Computed values

1. Cu [No. 225], pair of substitutional Mn and P atoms on the Cu sublattice, separated by 4.41 Å, their lattice sites by 4.37 Å, 2 host atoms adjacent to both, 108-site supercell: DFT-r2SCAN d_min(P-Cu) 2.52 angstrom, distance of the phosphorus atom from its nominal lattice position 0.02 angstrom